Compound  Symmetry  Case  Theory  Surface energy [J/m²]
HfTa$_{2}$Si$_{6}$(001) slab  No. 21  6.6 Å thick  r²SCAN  2.47